First-principles data

## GaN (wurtzite), Sr content 4.17% and Hf content 4.17% of cation sites, zero stress, one Ga44Sr2Hf2N48 SQS supercell, best unconstrained minimum-energy path found for switching 48 f.u.
HSE06 on r²SCAN+rVV10 geometries results
calculated band gap Eg (at the transition state): 2.58 eV

## HfS2-supported HfSSe layer (S-Hf-Se upward) in AbC BaC registry, site order bottom to top, uppercase = anion, coherently strained layers
rev-vdW-DF2 results
remark: not checked against measurements
calculated band gap Eg: 0.49 eV

## 1L-PtS2 on polar 1L-Ga2Te3 (α-In2Se3 type), 2×2 top layer, 30° interlayer rotation, √3×√3 polar bottom layer strained to fit, its intrinsic dipole pointing away from PtS2 above its sixfold side
HSE06 on r²SCAN+rVV10 geometries results
remark: not checked against measurements
calculated band gap Eg: 0.68 eV

## monoclinic (P21/c) HfO2 with Al on 3.12% of cation sites and H on 1.56% of anion sites, zero pressure, one Hf31AlO63H SQS
HSE06 on r²SCAN+rVV10 geometries results
remark: not checked against measurements
calculated band gap Eg (counting any defect levels): 5.61 eV